Within r2SCAN+rVV10, C<sub>28</sub>H<sub>30</sub>N<sub>4</sub>O<sub>4</sub> (P-1) is found to have a formation energy of -0.16 eV/atom.
Within DFT-r2SCAN, KBiO<sub>2</sub> (C2/c) is found to have a bulk modulus of 33 GPa.